hexagonal GaN, As–Mg complex (As_{N}–Mg_{Ga}), charge 0, spin 1/2, about C3v symmetry, nucleus: Ga with 4 N at 1.94 to 1.95 Å, 4.64 Å from the atom with the most spin, mean of 6 alike
functional: PBEsol on HSE06 geometries
remark: the isotropic part lacks core polarization
isotropic ⁶⁹Ga hyperfine coupling a: -3.24 MHz
axial ⁶⁹Ga hyperfine coupling b (A∥ = a + 2b): 0.93 MHz